Simulation summary

| Formula | Symmetry | Theory | Remark | Energy of mixing from AgZnVO4 and AgZnVS4 in the I-4 structure [meV/atom] |
|---|---|---|---|---|
| AgZnVSO3 | P1 | BLYP | doubtful: it includes the strain energy of another functional's geometry | -16.61 |